Computed values

first intermediate in the aqueous cleavage of the Si-N bond of SiF3-NHSiH3 (a cluster model of silicon nitride) by NH2OH (by its O), 3 further explicit waters, etchant at 1 mol/L, associative path; at this point: adduct by B3LYP-D4/C-PCM -> length of the Si–N bond to the leaving group 1.697 Å, internuclear separation R(Si–O) of the new bond 1.954 Å, angle subtended at the central atom by the added group and the leaving group 87 degrees
amorphous Ga-Zn oxide (Ga:Zn = 2:1), Ga atom (bonded to 5 O; 2.52 Å from the defect) at an O vacancy (charge +2; the missing O was bonded to 3 Ga; nearest metals Ga at 2.4 Å, Ga at 2.5 Å, Ga at 2.6 Å, Ga at 2.8 Å and Zn at 3.0 Å) by r²SCAN (remark: such values missed their lab check; a learned potential made the glass; includes a lasting rearrangement of the glass) -> ⁷¹Ga QCC (C_Q) 24.9 MHz, electric-field-gradient (EFG) asymmetry η 0.26
dissociation of W(O)H⁻ into WO and H⁻ in the gas phase by ωB97M-V//ωB97X-D3(BJ) (remark: not checked against measurements; a ground state's spin is unsure) -> E_diss at 0 K 3.38 eV
bare buckled-dimer Ge(100), p(2×2) cell, following fluorine adsorption to 7.8 × 10¹⁴ cm⁻², reaction HF(g) → F(surface) + 1/2 H2(g), simulation cell with a 1.28 nm² cross-section parallel to the surface by RPBE//r²SCAN+rVV10 (remark: r2SCAN+rVV10 missed its lab check on metals; a rebuilt layer, which a real surface needn't reach) -> coverage-averaged reaction energy, 0 → this coverage -0.50 eV
Al2Ti (space group Cmmm), randomly placed Ti atoms on Al sites, 6.2 per 100 lattice sites, or 9% of the Al sites, atoms at rest, averaged over directions by LDA + Kubo-Greenwood on PBEsol geometries (remark: not checked against measurements; run without spin, though such a defect may be magnetic) -> residual electrical resistivity 133 uOhm cm, residual electrical resistivity normalized by defect concentration 21 μΩ cm per % of sites
TiN(001)/a-HfO2/TiN(001) (+5.2 O/nm²), interstitial O (1.5 Å into the amorphous HfO2 from the electrode's outer plane; nearest its centre are O at 0.0 Å, Ti at 1.9 Å and Ti at 1.9 Å) in a stack by PBEsol on r²SCAN geometries (remark: atoms' shifts narrowly missed their lab check; one small model of the interface; the stack has a lower, rebuilt form; includes a wider rearrangement of the stack; atoms move off their sites) -> defect-induced O 1s core-level binding-energy shift without final-state effects, for an individual atom 2.6 Å from the defect centre -0.08 eV, defect-induced N 1s core-level binding-energy shift without final-state effects, for an individual atom 2.6 Å from the defect centre -0.14 eV, defect-induced O 1s core-level binding-energy shift without final-state effects, for an individual atom 2.9 Å from the defect centre -0.01 eV, defect-induced O 1s core-level binding-energy shift without final-state effects, for an individual atom 3.2 Å from the defect centre -0.20 eV, defect-induced Ti 2p core-level binding-energy shift without final-state effects, for an individual atom 3.3 Å from the defect centre -0.30 eV, defect-induced O 1s core-level binding-energy shift without final-state effects, for an individual atom 3.3 Å from the defect centre 0.02 eV
N2 interstitial in melt-quenched amorphous InGaZnO4 (quench rate: 3 K/ps), vs. gas-phase N2, Fermi level set to the CB edge, site by a void, relaxed structure for q = 0: N2 molecule, zero metal coordination on each N by HSE06 (relaxed in HSE06) (remark: a learned potential made the glass; not checked against measurements; without dispersion; one site in one model) -> defect formation energy, q = 0 1.55 eV
the gas-phase dissociation SbF4⁺ → SbF3 + F⁺ by ωB97M-V//ωB97X-D3(BJ) (remark: not checked against measurements) -> E_diss at 0 K 9.10 eV
reaction CH2NH2(g) → NH2CH(g) + H(g), parent molecule: aminomethyl radical by B2GP-PLYP-D3(BJ)//ωB97X-D3(BJ) (remark: not checked against measurements) -> bond dissociation energy at 0 K 3.14 eV
an isolated pair of neutral Sc and Re atoms, lowest electronic state found, classical scattering by the repulsive part of the potential, Re striking Sc at rest, by laboratory energy by scalar-relativistic r²SCAN (remark: not checked against measurements) -> nuclear stopping cross section per target atom at a projectile energy of 514 eV 640 eV Å², nuclear stopping cross section per target atom at a projectile energy of 1543 eV 1260 eV Å², nuclear stopping cross section per target atom at a projectile energy of 5142 eV 2390 eV Å², nuclear stopping cross section per target atom at a projectile energy of 15426 eV 3810 eV Å²
diamond cubic Si (space group Fd-3m), Tc on Si's site, charge 0, spin 1/2, about D2d symmetry, nucleus: Si with 4 Si at 2.35 to 2.36 Å, 3.86 Å from the atom with the most spin, mean of 4 alike by HSE (remark: the isotropic part lacks core polarization) -> ²⁹Si principal hyperfine coupling constant (smallest in magnitude) -22.2 MHz, ²⁹Si principal hyperfine coupling constant (intermediate in magnitude) -22.3 MHz, largest-magnitude principal value of the ²⁹Si hyperfine tensor -30.3 MHz
elementary step NH3* + O* → NH2* + OH* on Ru(10-15) by optB88-vdW//rev-vdW-DF2 (remark: the same calculation in rev-vdW-DF2 missed its lab check) -> activation energy E_a (reference: reactants adsorbed separately) 0.99 eV
H2 interstitial in amorphous In-Zn oxide with a cation ratio of In:Zn = 1:3, E_C − E_F = 0 eV, reference: H2(g) by HSE (remark: a learned potential made the glass; not checked against measurements) -> standard deviation of the formation energy of intact H2 over void-adjacent sites in charge state 0 0.24 eV
dissociation of adsorbed SiF3 into adsorbed SiF2 and F on Mo(111) by harmonic transition-state theory on r²SCAN+rVV10//rev-vdW-DF2 (remark: the same calculation in rev-vdW-DF2 missed its lab check on barriers) -> log10(k_1/s⁻¹), forward step, T = 200 °C 6.9, log10(k_1/s⁻¹), forward step, T = 300 °C 8.1, log10(k_1/s⁻¹), forward step, T = 400 °C 8.9, lg(k_rev/s⁻¹) at 300 °C, site-normalised, unit coverages 8.5
w-Al0.83Sc0.17N:La with La at 16.7% of cation sites, zero stress, single Al32Sc8La8N48 SQS, lowest-energy unconstrained switching path found, 48 f.u. reversed by LDA (remark: not checked against measurements; the path passes a structure below both polar states) -> ferroelectric switching energy barrier 17.9 meV per formula unit
HMe-amd adsorbed on Al-terminated RuAl(100), HMe-amd: N,N'-dimethylacetamidine by r²SCAN+rVV10//rev-vdW-DF2 (remark: the same calculation in rev-vdW-DF2 missed its lab check) -> surface binding energy of the adsorbate, E_b (negative if bound) -1.92 eV, formation energy E_f with respect to gaseous CH4, NH3 and H2 3.22 eV
gaseous Ni(allyl), name: (allyl)nickel by ωB97M-V//ωB97X-D3(BJ) -> Ni 4s weight in the excess-electron MO of the relaxed anion 65 %, C 2p weight in the excess-electron MO of the relaxed anion 5 %, share of the attached electron's orbital in the relaxed anion not accounted for by the isolated atoms' occupied shells 26 %, root-mean-square (RMS) radius of the orbital occupied by the extra electron in the geometry-optimized anion 2.5 Å
pristine (-111) facet of m-HfO2, surface Hf atom (bonded to 6 O, and to F of the adsorbate; 1.1 Å below the adsorbate-free surface's top heavy atom) beside intact adsorbed hexafluoroacetylacetone (enol), at a coverage of 0.76/nm² by r²SCAN ΔSCF on r²SCAN+rVV10 geometries (remark: its lab check passed, but had no case like this; at best metastable, as a reacted form is lower; less sure for a transition metal in a compound) -> ΔE_B(Hf 4f7/2) relative to the substrate line 0.15 eV, initial-state component of the Hf 4f7/2 binding energy shift with respect to the substrate line 0.06 eV, Hf 4f7/2 core-level shift from the substrate line (final-state part only) 0.09 eV
tantalum mononitride (space group P-6m2), vacancy-mediated migration of Si, N-site species + V_N pair, chemical-potential range cut off by elemental precipitation or spontaneous vacancies, stability against other compounds not imposed by PBEsol on r²SCAN geometries (remark: the same calculation in r2SCAN missed its lab check; may not be converged with the cell's size; diffusion in real samples may be far faster) -> Ta-rich activation energy for diffusion via equilibrium vacancies 6.03 eV, N-rich activation energy for diffusion via equilibrium vacancies 8.70 eV
hydroxylated low-cristobalite SiO2(101) with 4.9 non-geminal silanols per nm², etch step (*O)2(*S)SiF + HF(g) + HF(g) → (*O)(*S)SiF2 + *OH + HF(g) (HF breaking the Si-O back bond, with a second HF as the proton's relay; S in place of one of the site's O neighbours), simulation cell with a 1.63 nm² cross-section parallel to the surface by transition-state theory on ωB97M-V//r²SCAN+rVV10 with a CCSD(T) cluster correction (remark: r2SCAN+rVV10 missed its lab check on barriers; a higher saddle may lie on the way) -> log10 of the rate constant (s⁻¹) from the adsorbed state at 25 °C -18.4, log10 of the rate constant (s⁻¹) from the adsorbed state at 250 °C -5.5, log10 of the rate constant (s⁻¹) from the adsorbed state at 600 °C 1.3
Ni/Ni(111), single adatom at an A-type step by transition-state theory on r²SCAN+rVV10 with RPBE's prefactor (remark: this method missed its lab check on barriers; the prefactor is assumed, and may be tenfold off) -> frequency per pathway of exchange descent at the step edge at 25 °C 2.9e+06 s⁻¹, frequency per pathway of exchange descent at the step edge at 100 °C 4.4e+07 s⁻¹, frequency per pathway of exchange descent at the step edge at 250 °C 9.9e+08 s⁻¹, frequency per pathway of exchange descent at the step edge at 400 °C 5.6e+09 s⁻¹
H-containing amorphous SiOCN (11 at.% H, simulated as Si40O40N18C10H14), one CO2 molecule, at one cell's bottleneck, in a ring of 8 Si, 1 C, 2 N and 5 O atoms, centred 2.17 Å from the nearest atom of the undisturbed glass, closest contact C to H 2.35 Å, at the transition state by r²SCAN+rVV10 (remark: the glass is a bond-switching model; for the intact gas, which may also react with the glass) -> 7th highest harmonic eigenfrequency of the guest with the glass immobilised 150 cm^-1, 8th highest harmonic eigenfrequency of the guest with the glass immobilised 130 cm^-1
ordered Sc0.125Al0.875N (space group Cm), Hf_Sc, chemically ordered alloy by DD-RSH-CAM (remark: a lower state may be missing; a charge may not be stable; a further charge may be stable; this method missed its lab check) -> lowest charge state that is stable -1 e
a-InGaZnO (In:Ga:Zn = 1:4:1), Ga atom (bonded to 4 O and 1 H; to 4 O without the defect; 2.19 Å from the defect) at interstitial H (charge -1; as H on metal; nearest metals Ga at 1.6 Å, Ga at 2.2 Å, Ga at 3.2 Å, Ga at 3.3 Å and In at 3.4 Å) by LAK on r²SCAN geometries (remark: such values missed their lab check; a learned potential made the glass; usually not the lowest form at this charge; includes a lasting rearrangement of the glass) -> ⁷¹Ga QCC (C_Q) -21.6 MHz